compound	space group	system	functional	remark	result	experiment
VNbGe4	C2/m	-	r2SCAN+SOC	-	formation energy -0.2 eV per atom	-
GaAl3B2Sb6	P3m1	-	PET-OMAD-S (machine-learned potential)	-	formation energy 0.2 eV per atom	-
Ga3AlAs4	Amm2	-	SOGGA11	-	cell volume per atom 23 Å^3/atom	-
Sn5SSe4	C2/m	in the Pb5SSe4 lattice	HSE06	-	calculated E_gap 0.0 eV	-
In7Pb2	P-31m	-	vdW-DF-C09	-	calculated E_gap 0.0 eV	-
Sr2CaSbBr2Cl	P4/mmm	-	PBEsol+D3	doubtful: the cell and its end members may not have kept one structure	energy relative to the composition-weighted average of Sr2CaSbBr3 and Sr2CaSbCl3 in their P4/mmm forms 0.327 meV atom⁻¹	-
STO (SrTiO3)	P21/m	+1.5% uniaxial deformation along [001]	r2SCAN	-	static ε_r 10	unstrained SrTiO3 (Pm-3m): static permittivity 310 (293 K)
SnSiO4	Cmmm	under biaxial strain of +1% in the (010) plane	WC	-	cell volume per atom 10 Å^3/atom	-
MgLaCuP2	P3m1	under biaxial strain of -0.8% in the (11-20) plane	r2SCAN	-	static ε_r 20	-
CsKBrI	R3m	-	HSE06+BSE	-	refractive index n at 589 nm with electron-hole interaction 1.884	-
magnesium orthogermanate (Mg2GeO4)	Imma	+2% uniaxial deformation along [001], cell otherwise fixed	PBEsol	-	lowest ω_opt(Γ) (< 0 if imaginary) 149.0 1/cm	-
InAl3N2As2	P3m1	+1% biaxial strain parallel to (11-20), zero out-of-plane strain	PBEsol	-	mean nearest-neighbour distance 2.171 Å; minimum first-shell coordination distance d_min of N 1.888 Å; longest N bond length in the first coordination shell 2.192 Å	-
Al2ScPd2	C2/m	in the Mg2ScPd2 lattice	PBEsol	-	electronic density of states near the Fermi level (within about 0.2 eV) 0.333 states/eV per atom; orientationally averaged unscreened plasma frequency 4.143 eV; mean ρ_0 × λ over crystal directions 18.26 10⁻¹⁶ Ω m²	-
BaSnF6	R-3	-	PET-MAD-S 1.6 (machine-learned potential)	-	formation energy -3.4 eV per atom	-
Ba4PI4Br	C2/m	under biaxial strain of -0.8% in the (100) plane	PBEsol	-	calculated E_gap 1.5 eV	-
Pb2SnS2Te	P-3m1	-	r2SCAN	-	lowest ω_opt(Γ) (< 0 if imaginary) -62.10 1/cm	-